{"formula": "Nb6RhPd", "sg": "I4/mmm", "xc": "DFT-r2SCAN", "Re(ε) at 633 nm": -9.7, "imaginary dielectric function ε2(633 nm)": 36}
{"formula": "YbCu2", "sg": "Imma", "xc": "DFT-r2SCAN", "L* value": 83, "CIE a*": -1, "b*": 4, "CIELAB chroma C*": 4}
{"formula": "CaMoO4", "sg": "I41/amd", "xc": "DFT-r2SCAN", "average Ca Bader charge [e]": 1.67, "average Mo Bader charge [e]": 2.70, "average O Bader charge [e]": -1.09}
{"formula": "La2NpO6", "sg": "C2/m", "xc": "DFT-r2SCAN", "distance to the convex hull [meV/atom]": 26, "atomisation energy per atom [eV atom⁻¹]": 6.76, "volumetric mass density [g/cm³]": 7.82, "ΔEf with SOC [eV atom⁻¹]": -3.531}
{"formula": "BiCuO(AsO4)", "sg": "P-1", "xc": "DFT-r2SCAN", "magnitude of ms(Cu) with SOC [μ_B]": 0.68}
{"formula": "MgAgAu2", "sg": "I4/mmm", "xc": "DFT-r2SCAN", "Re(ε) at 633 nm": -15, "imaginary dielectric function ε2(633 nm)": 9.4}
{"formula": "C14H17N3S", "sg": "P-1", "xc": "r²SCAN+rVV10", "DOS effective mass md* of the conduction band [m_e]": 6.3, "Nc at 300 K [cm^-3]": 4e+20, "ΔE to next CB [eV]": 0.03, "effective mass of a hole (m*h) [m_e]": 7.0, "hole density-of-states effective mass [m_e]": 9.9, "hole effective density of states (Nv) at 300 K [cm^-3]": 7.8e+20}
{"formula": "Ni9Ga2Sn", "sg": "P4/mmm", "xc": "DFT-r2SCAN", "density of electronic states at εF [per eV per atom]": 0.59}